Computed values

r2SCAN+rVV10 run on clean Cu(111) surface, tricarbonyl(trimethylenemethane)ruthenium adsorbed on a full inhibitor layer of aniline (bound by aniline → C6H6N* + ½ H2; 5.4 per nm²), 1.48 nm² of surface per supercell (remark: not checked against measurements) finished: molecular adsorption energy (negative if bound) = -0.37 eV
detailed balance with unit sticking on RPBE//rev-vdW-DF2 run on cyclo[C(CCH)CHCHCHCHCH]* on Mo(110) (remark: the same calculation in rev-vdW-DF2 missed its lab check on binding energies) finished: log10 of the desorption rate constant in s⁻¹ (200 °C) = -18.4, log10 of the desorption rate constant in s⁻¹ (300 °C) = -11.8, log10 of the desorption rate constant in s⁻¹ (400 °C) = -7.2
LDA run on wurtzite-structure Al0.75Sc0.25N containing 4.17 at.% magnesium and 4.17 at.% hafnium relative to total cations, fully relaxed, single Al32Sc12Hf2Mg2N48 SQS, single domain (remark: not checked against measurements) finished: piezoelectric constant e33 = 2.69 C/m², piezoelectric constant e31 = -0.79 C/m², piezoelectric constant e15 = -0.29 C/m², piezoelectric constant e31,f of a clamped film = -2.61 C/m²
optB88-vdW//rev-vdW-DF2 run on surface step CHC(CH)O* + O* → CHC(C)O* + OH* on the (10-15) face of ruthenium (remark: the same calculation in rev-vdW-DF2 missed its lab check) finished: activation barrier from the separately adsorbed reactants = 1.64 eV
RPBE//rev-vdW-DF2 run on reaction AlH(N(CH3)3)* → Al(N(CH3)3)* + H* on Al-terminated Al3Ti(110) (remark: this method puts whole depositions too far uphill) finished: reaction energy (each species adsorbed separately) = 0.11 eV
HSE06 run on alpha-Si3N4, carbon interstitial (C_i), using elemental reference phases for the atomic chemical potentials (remark: a lower state may be missing; not checked against measurements) finished: formation energy with Fermi level at valence band top (charge -2) = 12.63 eV
PBEsol + Landauer transport run on fcc Rh Σ3(112)[1-10] symmetric tilt GB with C solute, interstitial solute, N/A = 5.65 nm⁻² (remark: the same calculation in r2SCAN missed its lab check on pure metals' clean boundaries; the solute changed the boundary's structure; the functionals differ widely on the added resistance; may not be converged) finished: specific resistance added to the clean boundary's = 0.018 fΩ m², specific resistance = 0.403 fΩ m², mean electron reflection probability = 48.1 %, Landauer conductance per area = 1.192 ×10¹⁵ S/m²
ωB97M-V//ωB97X-D3(BJ) run on gaseous MoOF3, name: trifluorooxomolybdenum finished: Mo 4d share of the extra electron's orbital in the relaxed anion = 64 %, F 2p share of the extra electron's orbital in the relaxed anion = 13 %, O 2p share of the extra electron's orbital in the relaxed anion = 10 %, Mo 5s share of the extra electron's orbital in the relaxed anion = 8 %, share of the extra electron's orbital in the relaxed anion that lies outside the free atoms' occupied shells = 5 %, root-mean-square radius of the extra electron's orbital in the relaxed anion = 1.4 Å